First-principles data

[RPBE] La₃V₂N₆ (space group I4/mmm, no. 139), (001) surface: RPBE molecular adsorption energy of H₂O = -0.44 eV